Simulation summary

Crystal; Symmetry; Functional; Rb 4p orbital occupancy per atom; Centroid of the occupied Rb 4p PDOS (E_VBM = 0) [eV]; Np 6d orbital occupancy per atom; Np 5f orbital occupancy per atom; Centroid of the occupied Np 5f PDOS (E_VBM = 0) [eV]; Se 4p orbital occupancy per atom
Rb3Sr2NpSe6; C2/m; r2SCAN+rVV10; 6.0; -10.38; 2.5; 3.9; -0.88; 5.0